DFT results

When an O atom (neighbours Ga at 1.90 Å (which has 4 O), Zn at 1.96 Å (4 O), Zn at 2.08 Å (3 O), In at 2.23 Å (5 O); 2.67 Å from the defect) at interstitial H (charge -1; as H on metal; nearest metals Zn at 1.6 Å, Zn at 1.7 Å, Ga at 3.0 Å, In at 3.1 Å and Zn at 3.1 Å) in low-density amorphous InGaZnO$_4$ (5.24 g/cm³) is calculated with HSE06 on r2SCAN geometries (remark: such values missed their lab check; a learned potential made the glass; usually not the lowest form at this charge; includes a lasting rearrangement of the glass), the NQCC C_Q for ¹⁷O is 2.43 MHz and the η (EFG) is 0.72.
We ran r2SCAN ΔSCF on the H$_\text{i}$–P$_\text{Si}$ complex in β-trisilicon tetranitride (charge -2, atom: P with 2 N at 1.79 to 1.81 Å and 1 Si at 2.23 Å, part of the defect) (remark: such values missed their lab check, which had only other elements) and found that its P 2p core-level shift with respect to P_Si in the +1 charge state is -6.49 eV, its initial-state term of ΔE$_B$(P 2p) (reference: P on the Si site, defect charge +1) is -6.21 eV and its final-state screening term in ΔE$_B$(P 2p) relative to P_Si(q = +1) is -0.28 eV.
When the elementary step N(CH$_3$)$_2$* + * → CH$_3$NCH$_2$* + H* on Ir(111) is calculated with r2SCAN+rVV10//rev-vdW-DF2 (remark: the same calculation in rev-vdW-DF2 missed its lab check), the activation barrier relative to the adsorbed reactant is 0.35 eV.
When the reaction SiH3Cl → SiH3* + Cl* on Si$_{0.5}$Ge$_{0.5}$(100)-p(2×2) (bare surface, buckled dimers) (1.22 nm² cell, gas at 10 Pa) is calculated with transition-state theory on rev-vdW-DF2//r2SCAN+rVV10 (remark: this method missed its lab check on sticking probabilities; a lower path may exist; no saddle was found; one random arrangement of the alloy), the log10 of forward reaction events per site per second at 250 °C, disregarding the reverse reaction is 4.5.
We ran r2SCAN on r2SCAN+rVV10 geometries on a Sn atom (in C4H12N2Sn, which has no bond to the surface; bonded to 2 N) of reacted Sn(NMe2)4 (split into C4H12N2Sn (with no bond to the surface), C2H6N (on Si) and C3H9N (with CH3 from the slab, with no bond to the surface)) on trimethylsilylated α-cristobalite SiO$_2$(101) (2.4 OSiMe3/nm², 2.4 OH/nm²) (coverage 0.61 per nm²) (remark: one of several forms of this termination; other products may be lower) and found that its Bader charge on Sn in the ground state is 1.16 e, its net Bader charge of the core-ionized tin atom, core-hole charge included is 1.54 e and its Bader electrons gained by the adsorbate upon core-hole creation (overestimates the charge transfer) is 0.13.
When the N_O defect in a-In-Ga-Zn-O with a cation ratio of In:Ga:Zn = 3:1:2 (at an O site originally bonded to Ga at 1.88 Å, Zn at 1.98 Å, In at 2.11 Å, In at 2.27 Å, Fermi level at the conduction band minimum, against ½N2 and ½O2) is calculated with DD-PBE0 (remark: a learned potential made the glass; not checked against measurements, and a related check on crystals missed; one site in one model; may include the glass's own relaxation), the defect formation energy E^f[X^q] for q = +1 is 5.61 eV and the defect formation energy E^f[X^q] for q = -1 is 3.12 eV.
When an O atom (bonded to 3 In and 1 Zn at 2.06 to 2.43 Å) in amorphous multicomponent oxide with In, Ga and Zn cations in a mole ratio of 2:1:3 (defect-free, quenched sample 1) is calculated with r²SCAN (remark: such values missed their lab check; a learned potential made the glass), the NQCC C_Q for ¹⁷O is 5.20 MHz and the η (EFG) is 0.36.
We ran ωB97M-V//ωB97X-D3(BJ) on the gas-phase ligand exchange TaF5 + SiH2Cl2 → TaHF4 + SiHCl2F (remark: not checked against measurements) and found that its H(products) − H(reactants) at 298 K is 24.9 kJ mol⁻¹, its free enthalpy of reaction Δ$_r$G at 100 °C and 1 bar is 19.4 kJ mol⁻¹, its free enthalpy of reaction Δ$_r$G at 200 °C and 1 bar is 17.7 kJ mol⁻¹, its free enthalpy of reaction Δ$_r$G at 300 °C and 1 bar is 16.0 kJ mol⁻¹ and its free enthalpy of reaction Δ$_r$G at 400 °C and 1 bar is 14.3 kJ mol⁻¹.
When an O atom (bonded to 1 In and 2 Ga; 2.94 Å from the defect) at interstitial H (charge -1; as H on metal; nearest metals Zn at 1.7 Å, In at 2.0 Å, Zn at 2.4 Å, Ga at 3.2 Å and In at 3.2 Å) in amorphous multicomponent oxide with In, Ga and Zn cations in a mole ratio of 4:2:3 is calculated with r²SCAN (remark: such values missed their lab check; a learned potential made the glass; usually not the lowest form at this charge), the NQCC C_Q for ¹⁷O is 5.97 MHz and the η (EFG) is 0.59.
When one Ne atom on free-standing pristine monolayer 1T-HfS2 is calculated with HSE06-D3(BJ) on r2SCAN+rVV10 geometries (remark: r2SCAN+rVV10 missed its lab check on the few such cases measured; bonds of the sheet break open; may not be converged; partly strain, at r2SCAN+rVV10's lattice constant), the energy of the penetration transition state with respect to the free gas is 4.42 eV and the energy barrier E$_b$ for crossing the membrane from the physisorption well is 4.45 eV.
When the reaction OH* + aniline → NHPh* + H2O on amorphous MoO$_3$, OH coverage 4.1 nm⁻² (native MoOx model) (1.46 nm² cell, gas at 10 Pa) is calculated with transition-state theory on r2SCAN+rVV10 (remark: this method missed its lab check on sticking probabilities; an electron probably moves on adsorption; an upper limit; one patch of a glass that a learned potential made; the adsorbed molecule is an ion; with estimated vibrations), the log10 of the net rate per site in s⁻¹ at 150 °C, for this reaction in the absence of competing ones is -5.2, the log10 of the net rate per site in s⁻¹ at 250 °C, for this reaction in the absence of competing ones is -4.0, the log10 of the net rate per site in s⁻¹ at 350 °C, for this reaction in the absence of competing ones is -3.5 and the log10 of the net rate per site in s⁻¹ at 450 °C, for this reaction in the absence of competing ones is -3.0.
When a bilayer of α-In2Se3-type Ga2Se3 (fourfold side down) on α-In2Se3-type Ga2Se3 (fourfold side up) in AcBbA BaAcB stacking (sites lettered from the bottom, anions in capitals) is calculated with optB86b-vdW (remark: not checked against measurements), the interlayer shear mode of rigid layers is 11.4 1/cm and the rigid-layer breathing mode frequency is 22.9 1/cm.